Calculated properties

Compound  Symmetry  Functional  Formation energy [eV/atom]  observed
monoclinic sodium titanium oxide Na2TiO3  C2/m, No. 12  HSE06  -2.49  Na2TiO3 (phase not stated): formation enthalpy = -380 kcal/mol, or -2.746 eV/atom (298 K)
hexagonal Ni3InPb2 intermetallic  P6/mmm, No. 191  r²SCAN  0.01  -
tetragonal potassium mercury arsenide KHgAs  P4/nmm, No. 129  r²SCAN  -0.34  -
tetragonal CaCd3Ge4P8  P-4, No. 81  r²SCAN  -0.24  -
ZnHfF6  P21/c  r²SCAN  -3.51  -
hexagonal AuSiP  P6_3mc, No. 186  optB86b-vdW  -0.18  -
trigonal LaCuAsH  P3m1, No. 156  r²SCAN  -1.00  -
trigonal barium indium tin hydride BaInSnH  P3m1, No. 156  r²SCAN  -0.59  -
NiCuBe2  P4/mmm  r²SCAN  -0.28  -
triclinic zinc vanadium oxide ZnV2O6  P-1, No. 2  r²SCAN  -2.33  -
monoclinic TaOIBr  C2/m, No. 12  r²SCAN+rVV10  -1.63  -
Cs2Rh2Cd4Br  P4/mmm  r²SCAN  -0.49  -
rhombohedral strontium tin oxide SrSnO3  R-3, No. 148  r²SCAN+rVV10  -2.49  -
hexagonal lithium lutetium germanide LiLuGe  P-62m, No. 189  r²SCAN  -0.76  -
rhombohedral Si2OBr6  R-3, No. 148  r²SCAN+D4  -1.22  -
tetragonal strontium mercury germanide SrHg3Ge  P4/nmm, No. 129  r²SCAN  -0.30  -
monoclinic FeAsS  P2_1/c, No. 14  r²SCAN  -0.36  -
delta′-NbN  P6_3/mmc, No. 194  r²SCAN  -1.31  NbN (phase not stated): formation enthalpy = -59 kcal/mol (298 K)
hexagonal yttrium rhenium iodide Y2Re2I  P6_3/mmc, No. 194  r²SCAN+rVV10  -0.54  -
LaRhH3  P21/m  r²SCAN  -0.66  -
tetragonal thallium iron selenide TlFeSe2  I-42d, No. 122  r²SCAN  -0.43  -
tetragonal potassium cadmium tin sulfide K2CdSnS4  I-4, No. 82  r²SCAN  -1.02  -
YCBr  C2/m  r²SCAN  -1.30  -
hexagonal strontium iridium boride SrIrB  P-6m2, No. 187  r²SCAN  -0.47  -
tetragonal ThOSe  P4/nmm, No. 129  r²SCAN  -3.23  -
rhombohedral MgTi4C2S  R-3m, No. 166  r²SCAN  -0.99  -
orthorhombic gold niobium telluride Au3NbTe4  Fmm2, No. 42  r²SCAN  -0.23  -
orthorhombic Ba2Ca2Sb2Te  P2_12_12_1, No. 19  r²SCAN+rVV10  -1.46  -
orthorhombic SnIF  Pmn2_1, No. 31  r²SCAN+rVV10  -1.46  -
hexagonal Dy3AgGeS7  P6_3, No. 173  r²SCAN  -1.62  -
tetragonal NaPt2Al intermetallic  I4/mmm, No. 139  r²SCAN  -0.58  -
trigonal Ca4Bi2Te3Br2  P-3m1, No. 164  r²SCAN+rVV10  -1.65  -